Within PET-MAD-S 1.6 (machine-learned potential), Tl2BeGeTe4 (I-42m) (I-42m ordered phase, 33% dissimilar pairs) is found to have a maximum zone-centre vibrational frequency of the computational cell of 391.6 cm-1 and an energy per atom referenced to the I-42m-ordered phase with 100% unlike pairs of 41.84 meV/atom.
Within PET-MAD-S 1.6 (machine-learned potential), HfAg3NaS4 (Imm2) is found to have a maximum zone-centre vibrational frequency of the computational cell of 357.6 cm-1 and an energy relative to the P-43m ordering of 37.30 meV/atom.
AmP (R-3m) was studied in r2SCAN meta-GGA (remark: not the ground state; doubtful), where its maximum zone-centre vibrational frequency of the computational cell equals 220.9 cm-1.
PbCdRb2Te4 (P42/mcm) was studied in PET-OMat-S (machine-learned potential), where its maximum zone-centre vibrational frequency of the computational cell equals 134.5 cm-1 and its energy relative to the I-42m ordering equals 40.78 meV/atom.
Within PET-OMat-S (machine-learned potential), FeCaSrBaO6 (P42/mmc) is found to have a maximum zone-centre vibrational frequency of the computational cell of 642.6 cm-1 and an energy relative to the F-43m ordering of -2.102 meV/atom.
Within r2SCAN meta-GGA, CoIrNb2 (R-3m) is found to have a maximum zone-centre vibrational frequency of the computational cell of 218.0 cm-1 and a largest atomic spin magnetic moment of 1.719 μ_B.
AlZn2NaSe4 (Ama2) was studied in PET-OMAD-S (machine-learned potential), where its maximum zone-centre vibrational frequency of the computational cell equals 399.3 cm-1 and its energy relative to the I-42m ordering equals 54.09 meV/atom.
YSiGe (P-6m2) (P-6m2 ordered phase, 100% dissimilar pairs) was studied in PET-OMat-S (machine-learned potential), where its maximum zone-centre vibrational frequency of the computational cell equals 272.9 cm-1 and its energy relative to the P6/mmm ordering equals 16.28 meV/atom.